Simulation summary

| formula | space group | functional | vibrational free energy (50 K) [meV/atom] | vibrational free energy (100 K) [meV/atom] | vibrational free energy (200 K) [meV/atom] | vibrational free energy (298 K) [meV/atom] | vibrational free energy (600 K) [meV/atom] | vibrational free energy (1000 K) [meV/atom] |
|---|---|---|---|---|---|---|---|---|
| MnOF | P4$_1$2$_1$2 | r2SCAN+U | 62 | 61 | 53 | 38 | -47 | -216 |
| Gd$_3$MgAlS$_7$ | P6$_3$ | DFT-r2SCAN | 39 | 36 | 21 | -5 | -125 | -342 |
| HfSnS$_4$ | P2/m | r2SCAN+rVV10 | 37 | 33 | 16 | -12 | -138 | -364 |
| verneite (Na$_2$Ca$_3$Al$_2$F$_{14}$) | - | DFT-r2SCAN | 55 | 54 | 43 | 24 | -73 | -257 |
| MnV$_2$Se$_4$S$_2$ | R3m | r2SCAN+rVV10 | 36 | 34 | 18 | -8 | -130 | -351 |
| NaFeAs | P4/nmm | DFT-r2SCAN | 31 | 27 | 9 | -19 | -151 | -385 |
| ErCrO$_3$ | Pnma | r2SCAN+U | 68 | 67 | 59 | 44 | -39 | -203 |
| BaCaSc$_2$F$_{10}$ | I4/mmm | DFT-r2SCAN | 51 | 49 | 38 | 18 | -81 | -271 |
| BaCo2(PO4)2 | P21/c | r2SCAN+U | 81 | 79 | 68 | 50 | -38 | -207 |
| SrGeSeO$_6$ | P312 | DFT-r2SCAN | 77 | 75 | 68 | 54 | -23 | -179 |
| ordered Sr0.5Ca0.5In2O4 | R3m | DFT-r2SCAN | 56 | 54 | 43 | 24 | -72 | -257 |
| ZnIn2Te3S | P1 | r2SCAN+rVV10 | 23 | 16 | -10 | -48 | -207 | -479 |
| Ba$_2$Fe$_2$Ti$_4$O$_{13}$ | C2/m | r2SCAN+U | 65 | 64 | 55 | 38 | -48 | -219 |
| colquiriite LiCaAlF$_6$ | - | DFT-r2SCAN | 61 | 60 | 51 | 34 | -54 | -227 |
| Nb$_2$Co$_2$AlSb | I-42d | DFT-r2SCAN | 41 | 39 | 27 | 4 | -106 | -311 |
| Ti$_4$GeN$_3$ | P6$_3$/mmc | DFT-r2SCAN | 65 | 64 | 57 | 42 | -41 | -206 |
| pyrochlore Y$_2$Ti$_2$O$_7$ | - | DFT-r2SCAN | 64 | 62 | 52 | 34 | -56 | -232 |
| C$_3$H$_5$KN$_2$O$_5$ | Pnnm | r2SCAN+rVV10 | 178 | 176 | 168 | 156 | 93 | -32 |
| Ca6S5 | C2/m | r2SCAN+rVV10 | 36 | 34 | 20 | -5 | -123 | -339 |
| eta-Mo$_6$Ni$_6$C | - | DFT-r2SCAN | 43 | 41 | 27 | 5 | -107 | -312 |
| Tb3SbO7 | Cmcm | DFT-r2SCAN | 62 | 60 | 49 | 30 | -63 | -244 |
| Ca$_2$Mg$_5$Si$_8$O$_{22}$F$_2$ | C2/m | DFT-r2SCAN | 91 | 90 | 85 | 74 | 8 | -132 |
| TaFeRuGa | F-43m | DFT-r2SCAN | 37 | 34 | 20 | -4 | -122 | -337 |
| AgAuTeS3 | P21/m | DFT-r2SCAN | 31 | 26 | 3 | -30 | -173 | -422 |